DFT results

Q: What does r²SCAN+rVV10 give for ordered Ba0.2Sr0.8O (P6_3/mmc)?
A: The density is 5.36 g/cm³, the energy above competing phases is 6 meV/atom and the cohesive energy is 5.42 eV/atom.

Q: What does derived from HSE06, and from the study of self-trapping (r²SCAN, with the carrier's self-interaction removed) give for K2CN2 (C2/m)?
A: The calculated band gap less the depth of the self-trapped hole's level is 3.28 eV.

Q: What does r2SCAN give for Na2WO4 (Fddd)?
A: The formation energy is -2.29 eV/atom.
In the lab, Na2WO4 (Fd-3m) shows a formation enthalpy of -370.2 kcal/mol (298 K).

Q: What does r²SCAN+rVV10 give for Li2Ca2Sn2Te5 (P-3m1)?
A: The volume is 29.5 Å³/atom.

Q: What does r²SCAN+U give for V_O (q = 0) in Tl8Ru8O27 (C2)?
A: The change of the net moment by a vacancy is 0.00 μB.

Task: estimate the r²SCAN+rVV10 result for Mg3Al4As6S8Br2 (P-3m1).
Answer: density 3.32 g/cm³ and cohesive energy 3.93 eV/atom

Q: What does r2SCAN give for Zn19Ge(CN2)20 (P1)?
A: The volume is 13.1 Å³/atom.

Q: What does r2SCAN give for YB3O6 (P6_3/mmc)?
A: The volume is 15.7 Å³/atom.

Task: estimate the r2SCAN result for the (12-2) KHf2S4 surface (P2_1/m).
Answer: work function 3.42 eV

Q: What does r2SCAN give for the (311) YScCu4 surface (F-43m)?
A: The surface energy is 1.33 J/m2.

Q: What does r2SCAN give for CsLuAu2Sb2 (P-3m1)?
A: The density is 8.69 g/cm³, the energy above competing phases is -29 meV/atom, the cohesive energy is 3.57 eV/atom and the states at Fermi level is 0.20 per eV per atom.

Task: estimate the HSE06 result for GeS2 (I2_13).
Answer: calculated least direct gap 3.81 eV

Task: estimate the PBEsol result for InS (Cm).
Answer: bulk modulus 22 GPa

Q: What does r2SCAN give for the (10-12) surface of Sr2CoTaO6 (P63/mmc) (no spin)?
A: The work function is 4.75 eV.

Task: estimate the r²SCAN+U result for AuGe7V16O48 (P1).
Answer: density 5.14 g/cm³ and energy above competing phases 86 meV/atom

Task: estimate the r²SCAN+rVV10 result for Ca2YAgAsBr5 (P3m1).
Answer: volume 29.5 Å³/atom

Task: estimate the the study of doping limits (r²SCAN+rVV10, against HSE06's band edges) result for TlInSe2 (R-3m).
Answer: p-type doping limit above the valence-band top -0.56 eV and n-type doping limit below the conduction-band bottom -0.44 eV

Task: estimate the a learned potential, on slabs that it relaxed and DFT didn't result for Ba3Tb2O6 (P4_2/mnm).
Answer: mean surface energy of the equilibrium shape, from slabs that a learned potential relaxed and DFT didn't 0.86 J/m², share of the equilibrium shape on its main form of face, from slabs that a learned potential relaxed and DFT didn't 35 %, flatness of the equilibrium shape, from slabs that a learned potential relaxed and DFT didn't 1, elongation of the equilibrium shape, from slabs that a learned potential relaxed and DFT didn't 1.04 and sphericity of the equilibrium shape, from slabs that a learned potential relaxed and DFT didn't 0.93

Q: What does HSE06 give for Ba2MgH2O2 (I4/mmm)?
A: The calculated least direct gap is 4.32 eV, the calculated band gap with spin-orbit coupling is 4.32 eV, the density is 4.72 g/cm³ and the energy above competing phases is 11 meV/atom.

Task: estimate the r²SCAN, with faces that a learned potential relaxed and DFT didn't result for Mg4IrGeB2 (I4/mcm) (face: (0 0 1)).
Answer: formation energy of a 5 nm particle, from slabs that a learned potential relaxed and DFT didn't -0.078 eV per atom

Q: What does r²SCAN+rVV10 give for AgGaTe2 (Pna2_1)?
A: The magnetic moment is 0.00 μB/atom.

Task: estimate the r2SCAN result for LuY2PtC (Cmcm) (remark: the magnetic order is undecided).
Answer: largest atomic moment 0.03 μB, magnetisation 0.03 T and size of the spin polarisation at Fermi level 4 %

Q: What does r2SCAN give for TiTaFe4Al2H (Pmmm)?
A: The bulk modulus is 220 GPa.

Q: What does G0W0 from r²SCAN give for PbTiO4 (P2_1/c)?
A: The calculated band gap by G0W0 is 2.23 eV.